With RPBE on r2SCAN+rVV10 geometries, we obtain for a shorted metal-ferroelectric-metal structure of Pca2_1 ZrO<sub>2</sub>(001) with W(110) as top and bottom electrodes (8 cation planes thick, bcc W strained to fit the film, abrupt single-domain model, polarization counted from cubic fluorite, with 1/2 O added and 1/2 H added for each outermost cation at its top interface, polarized toward the top interface) (remark: not checked against measurements) an electric field in the film perpendicular to the interfaces (positive in the polarisation direction) of -1.0 MV/cm.

With PBEsol, we obtain for Mg diffusion along the Σ11 (113)[1-10] symmetric tilt grain boundary in fcc Cu (remark: the same calculation in r2SCAN missed its lab check) a segregation energy from the energetically most favorable site in bulk copper (negative if exothermic) of -0.26 eV.

Calculations on the gas-phase dissociation Cu(acac)(NCMe)⁻ (rearranged) → Cu(NCMe)⁻ (as loosely held pieces) + acac (NCMe: acetonitrile, acac: acetylacetonato) with ωB97M-V//ωB97X-D3(BJ) (remark: not checked against measurements; the ion may have a lower form) yield a reaction energy for dissociation at 0 K of 3.03 eV.

With PBEsol + non-self-consistent spin-orbit coupling on rescaled r2SCAN geometries, we obtain for a free-standing 0.64 nm diameter [001] nanowire of Ta2Si (space group I4/mcm) (10 atoms per repeat, as Ta6Si4, 300 K, current along the wire) (remark: not checked against measurements; functionals differ widely on its moments; very sensitive to the Fermi level; run without spin, though it may be magnetic) a ballistic Landauer conductance of 1.09 G₀, a ballistic Landauer conductance per cross-sectional area G/A of 0.269 ×10¹⁵ S/m², a Sharvin conductance per unit area relative to the bulk value of 0.830 and a ratio of electrical conductivity to that of the bulk for a common constant relaxation time of 0.438.

With LAK ΔSCF on r2SCAN geometries, we obtain for an In atom (neighbours O at 2.10, 2.15, 2.17, 2.20, 2.23 and 2.24 Å; nearest metal Zn at 3.04 Å) in amorphous phase of In-Ga-Zn-O with 2:1:2 cation stoichiometry (no defects, quench #5) (remark: not checked against measurements; a learned potential made the glass) an In 3d chemical shift in binding energy, referenced to the average of all In sites in the defect-free film of -0.15 eV.

Calculations on the removal of one surface atom as AlBr3(g) on (10-10) surface of AlN, capped with one NH<sub>2</sub> per top-layer Al and one H per top-layer N, in which 6.5 NH<sub>2</sub> per nm² have been replaced by Br (lateral cell area of 0.93 nm²) with rev-vdW-DF2//r2SCAN+rVV10 (remark: not checked against measurements; an upper bound) yield a minimum removal energy over the sites sampled, any ligands coming from the surface of 4.18 eV.

Calculations on gaseous CrF5 (name: chromium pentafluoride) with binary-encounter-Bethe (BEB) theory on Hartree-Fock orbitals with an ωB97M-V threshold (remark: not checked against measurements; its ionization threshold is unsure) yield a Maxwellian electron-impact ionization rate coefficient at T<sub>e</sub> = 2 eV of 6.5e-18 m³/s, a Maxwellian electron-impact ionization rate coefficient at T<sub>e</sub> = 3 eV of 1.4e-16 m³/s, a Maxwellian electron-impact ionization rate coefficient at T<sub>e</sub> = 5 eV of 2.1e-15 m³/s and a Maxwellian electron-impact ionization rate coefficient at T<sub>e</sub> = 10 eV of 2.2e-14 m³/s.

Calculations on a C<sub>i</sub>-C<sub>Si</sub> pair in 4H-silicon carbide (4H polytype, charge -1, spin 1/2, on the quasi-cubic site of Si, about Cs symmetry, nucleus: C with 1 C at 1.58 Å and 3 Si at 1.84 to 1.94 Å, 2.4 Å from the atom with the most spin, mean of 2 alike) with PBEsol on HSE06 geometries yield an A<sub>iso</sub>(¹³C) of 40.8 MHz, a b(¹³C) (where A∥ = a + 2b) of 3.73 MHz and a spin density integrated over the atom's Voronoi cell of 0.040 electrons.

Calculations on cleavage through a sheet of interstitial O in the (111) plane of iridium (space group Fm-3m) (3.91 O atoms/nm² (1 per 4 primitive surface cells), charge-neutral supercell, cleaved between atomic layers 2.22 Å apart) with PBEsol on rescaled r2SCAN geometries (remark: not checked against measurements) yield a segregation energy per O atom from the bulk to the relaxed fracture surface (negative for an embrittler) of -4.35 eV, a relaxed (W<sub>sep</sub> − W<sub>sep</sub>,pure)/W<sub>sep</sub>,pure of -51.6 % and a relaxed work of separation W<sub>sep</sub> (both surfaces combined) of 2.58 J/m^2.

With harmonic transition-state theory on rev-vdW-DF2, we obtain for Si<sub>3</sub>H<sub>8</sub>* dissociating to SiH<sub>3</sub>SiH<sub>2</sub>* + SiH<sub>3</sub>* on Co/Si-terminated CoSi(100) carrying 0.6 preadsorbed iPr-dad per square nanometre (1.56 nm² cell, iPr-dad: 1,4-diisopropyl-1,4-diazabutadiene) (remark: this method missed its lab check on clean surfaces' barriers; an adsorbate has partly split; an adsorbed state may be short-lived; it may split as it lands) a log₁₀ of the forward rate constant k<sub>f</sub> (s⁻¹) at 200 °C of 8.6, a log₁₀ of the forward rate constant k<sub>f</sub> (s⁻¹) at 300 °C of 9.3 and a log₁₀ of the forward rate constant k<sub>f</sub> (s⁻¹) at 400 °C of 9.8.

Calculations on Al(CH<sub>3</sub>CH(CH<sub>2</sub>)CH<sub>3</sub>)2I adsorbed on the aluminum-terminated (110) face of D0₂₃-type ZrAl<sub>3</sub> with detailed balance with unit sticking on optB88-vdW//rev-vdW-DF2 (remark: the same calculation in rev-vdW-DF2 missed its lab check on binding energies; some starts fell apart, so it may be short-lived) yield a log10 of the desorption rate constant in s⁻¹ at 200 °C of 1.9, a log10 of the desorption rate constant in s⁻¹ at 300 °C of 4.8 and a log10 of the desorption rate constant in s⁻¹ at 400 °C of 6.8.

Calculations on (CH3)2NNH2 adsorbed on Rh(111) precovered with 2.5 Me-amd per nm² (1.57 nm² cell, Me-amd: N,N'-dimethylacetamidinate) with rev-vdW-DF2 (remark: this method missed its lab check on clean surfaces) yield an adsorption energy, with more negative values meaning stronger binding of -1.01 eV.

With r2SCAN ΔSCF on r2SCAN+rVV10 geometries, we obtain for an N atom (bonded to 2 C and Mo) of intact adsorbed Mo(NtBu)2(NMe2)2 on bare Ru(0001) (coverage 0.63 per nm²) (remark: its lab check passed, but had no case like this; partly dissociated, with a bond stretched by over 18%) a binding energy of the N 1s photoemission line (zero at the Fermi level, calibrated using one measured line) of 397.76 eV.

With DD-RSH-CAM, we obtain for Li on In's site in InAl3As4 (space group P-43m) (an ordered alloy) (remark: not converged with the cell's size; may be too deep) a zero-phonon line for electron capture in charge state -1 of 1.62 eV, a Franck–Condon shift for electron capture at charge -1 of 0.35 eV, a mean phonon energy of the q → q − 1 electron-capture transition with q = -1 of 33 meV, a lower bound on the HR factor for electron capture at charge -1 of 10.6, a classical activation energy for non-radiative electron capture by a centre of charge -1 of 1.17 eV and a luminescence peak if a centre of charge -1 captures an electron radiatively of 1.27 eV.

Calculations on the Y<sub>Sb</sub> defect in BiSbTe<sub>3</sub> (space group P2/m) (ordered structure, atoms exchanged with the bulk elements) with rev-vdW-DF2 with HSE06 band edges (remark: an unsure finite-size correction; not checked against measurements) yield a formation energy for E<sub>F</sub> in the middle of the band gap of -3.07 eV and a most stable charge state with the Fermi level at midgap of 0.00 e.

Calculations on Cl loss from TaCl<sub>5</sub>* to give TaCl<sub>4</sub>* and Cl* on the Al-terminated (110) facet of Al<sub>3</sub>Ta already carrying 17.9 Ta adatoms per nm² (simulation cell of 1.4 nm² in the surface plane) with r2SCAN+rVV10//rev-vdW-DF2 (remark: the same calculation in rev-vdW-DF2 missed its lab check on clean surfaces' barriers; an adsorbed state may be short-lived; it may split as it lands; further bonds break past the saddle) yield an activation barrier relative to the adsorbed reactant of 0.01 eV.